DFT results

When CrS2 (space group Fmm2) (on the lattice of VS2) is calculated with r2SCAN-L, the median optical transition energy is 1.983 eV.

When Na2HgMnCl6 (space group R3) (spins alternating (0001) planes) is calculated with HSE, the maximum local spin moment is 4.567 Bohr magnetons.

When Cu7In (space group Fm-3m) is calculated with HSE, the near-Fermi-level density of states (DOS, window half-width ≈ 0.2 eV) is 0.161 states/eV per atom.

We ran r²SCAN on Mn₂FeSi (space group P4/mmm) (remark: doubtful: it relaxed to a cell whose proportions differ from the given one's by over 8%) and found that its enthalpy of formation is -0.22 eV per atom.